Pb2SnCl6 (P4_2/mnm) | r2SCAN+rVV10 shifted to the HSE06 gap | photon energy hν at the 1 per micron onset of direct absorption 3.49 eV | calculated onset–gap separation (E_onset − E_gap) 0.21 eV | photon energy hν at the 10 per micron onset of direct absorption 3.79 eV | absorption coefficient at 589 nm from direct transitions 0.00 per μm | limiting efficiency of a 0.5-micrometre-thick solar cell based on the direct absorption spectrum 1.2 %
BaGa2O4 (P63) | r2SCAN shifted to the HSE06 gap | photon energy hν at the 1 per micron onset of direct absorption 4.93 eV | calculated onset–gap separation (E_onset − E_gap) 0.09 eV | photon energy hν at the 10 per micron onset of direct absorption 5.65 eV | absorption coefficient at 589 nm from direct transitions 0.00 per μm | limiting efficiency of a 0.5-micrometre-thick solar cell based on the direct absorption spectrum 0.0 %
RbPO3 (Cmcm) | r2SCAN shifted to the HSE06 gap | photon energy hν at the 1 per micron onset of direct absorption 7.10 eV | calculated onset–gap separation (E_onset − E_gap) 0.74 eV | photon energy hν at the 10 per micron onset of direct absorption 8.74 eV | absorption coefficient at 589 nm from direct transitions 0.00 per μm | limiting efficiency of a 0.5-micrometre-thick solar cell based on the direct absorption spectrum 0.0 %
Rb3UCl6 (P2_1/c) | r2SCAN+U shifted to the HSE06 gap | photon energy hν at the 1 per micron onset of direct absorption 3.30 eV | calculated onset–gap separation (E_onset − E_gap) 0.32 eV | photon energy hν at the 10 per micron onset of direct absorption 3.35 eV | absorption coefficient at 589 nm from direct transitions 0.00 per μm | limiting efficiency of a 0.5-micrometre-thick solar cell based on the direct absorption spectrum 1.9 %
LiAc4AuO8 (Cmmm) | r2SCAN shifted to the HSE06 gap | photon energy hν at the 1 per micron onset of direct absorption 3.62 eV | calculated onset–gap separation (E_onset − E_gap) 0.65 eV | photon energy hν at the 10 per micron onset of direct absorption 4.90 eV | absorption coefficient at 589 nm from direct transitions 0.00 per μm | limiting efficiency of a 0.5-micrometre-thick solar cell based on the direct absorption spectrum 1.2 %
RbIn2NpI6 (R3) | r2SCAN+rVV10 shifted to the HSE06 gap | photon energy hν at the 1 per micron onset of direct absorption 3.30 eV | calculated onset–gap separation (E_onset − E_gap) 0.49 eV | photon energy hν at the 10 per micron onset of direct absorption 4.06 eV | absorption coefficient at 589 nm from direct transitions 0.00 per μm | limiting efficiency of a 0.5-micrometre-thick solar cell based on the direct absorption spectrum 1.8 %
MnTiO3 (P-1) | r2SCAN+U shifted to the HSE06 gap | photon energy hν at the 1 per micron onset of direct absorption 3.14 eV | calculated onset–gap separation (E_onset − E_gap) 0.09 eV | photon energy hν at the 10 per micron onset of direct absorption 3.46 eV | absorption coefficient at 589 nm from direct transitions 0.00 per μm | limiting efficiency of a 0.5-micrometre-thick solar cell based on the direct absorption spectrum 3.1 %
Ho(SeO3)F (P21/c) | r2SCAN shifted to the HSE06 gap (remark: 4f levels left out) | photon energy hν at the 1 per micron onset of direct absorption 6.02 eV | calculated onset–gap separation (E_onset − E_gap) 0.16 eV | photon energy hν at the 10 per micron onset of direct absorption 6.09 eV | absorption coefficient at 589 nm from direct transitions 0.00 per μm | limiting efficiency of a 0.5-micrometre-thick solar cell based on the direct absorption spectrum 0.0 %
Ba3La4O9 (R3) | r2SCAN shifted to the HSE06 gap | photon energy hν at the 1 per micron onset of direct absorption 4.89 eV | calculated onset–gap separation (E_onset − E_gap) 0.51 eV | photon energy hν at the 10 per micron onset of direct absorption 5.45 eV | absorption coefficient at 589 nm from direct transitions 0.00 per μm | limiting efficiency of a 0.5-micrometre-thick solar cell based on the direct absorption spectrum 0.0 %
Mg2AlCr3S8 (R-3m) | r2SCAN shifted to the HSE06 gap | photon energy hν at the 1 per micron onset of direct absorption 3.14 eV | calculated onset–gap separation (E_onset − E_gap) 0.31 eV | photon energy hν at the 10 per micron onset of direct absorption 3.21 eV | absorption coefficient at 589 nm from direct transitions 0.00 per μm | limiting efficiency of a 0.5-micrometre-thick solar cell based on the direct absorption spectrum 2.8 %
CsGdMnS3 (Cmcm) | r2SCAN+rVV10 shifted to the HSE06 gap | photon energy hν at the 1 per micron onset of direct absorption 3.30 eV | calculated onset–gap separation (E_onset − E_gap) 0.22 eV | photon energy hν at the 10 per micron onset of direct absorption 3.76 eV | absorption coefficient at 589 nm from direct transitions 0.00 per μm | limiting efficiency of a 0.5-micrometre-thick solar cell based on the direct absorption spectrum 2.2 %
Hg2CdGeF6 (C2/m) | r2SCAN+rVV10 shifted to the HSE06 gap | photon energy hν at the 1 per micron onset of direct absorption 3.35 eV | calculated onset–gap separation (E_onset − E_gap) 0.15 eV | photon energy hν at the 10 per micron onset of direct absorption 4.25 eV | absorption coefficient at 589 nm from direct transitions 0.00 per μm | limiting efficiency of a 0.5-micrometre-thick solar cell based on the direct absorption spectrum 1.9 %
FeH2Cl2 (Cccm) | r2SCAN+U+rVV10 shifted to the HSE06 gap | photon energy hν at the 1 per micron onset of direct absorption 3.82 eV | calculated onset–gap separation (E_onset − E_gap) 0.24 eV | photon energy hν at the 10 per micron onset of direct absorption 5.07 eV | absorption coefficient at 589 nm from direct transitions 0.00 per μm | limiting efficiency of a 0.5-micrometre-thick solar cell based on the direct absorption spectrum 0.3 %
SrMg30MnO32 (P4/mmm) | r2SCAN+U shifted to the HSE06 gap | photon energy hν at the 1 per micron onset of direct absorption 6.16 eV | calculated onset–gap separation (E_onset − E_gap) 1.98 eV | photon energy hν at the 10 per micron onset of direct absorption 6.70 eV | absorption coefficient at 589 nm from direct transitions 0.00 per μm | limiting efficiency of a 0.5-micrometre-thick solar cell based on the direct absorption spectrum 0.0 %
C4H12N2O8P2Zn2 (P-1) | r2SCAN+rVV10 shifted to the HSE06 gap | photon energy hν at the 1 per micron onset of direct absorption 6.83 eV | calculated onset–gap separation (E_onset − E_gap) 0.66 eV | photon energy hν at the 10 per micron onset of direct absorption 7.38 eV | absorption coefficient at 589 nm from direct transitions 0.00 per μm | limiting efficiency of a 0.5-micrometre-thick solar cell based on the direct absorption spectrum 0.0 %
RbMgAsI6 (P312) | r2SCAN shifted to the HSE06 gap + SOC | photon energy hν at the 1 per micron onset of direct absorption 2.97 eV | calculated onset–gap separation (E_onset − E_gap) 0.02 eV | photon energy hν at the 10 per micron onset of direct absorption 3.08 eV | absorption coefficient at 589 nm from direct transitions 0.00 per μm | limiting efficiency of a 0.5-micrometre-thick solar cell based on the direct absorption spectrum 5.0 %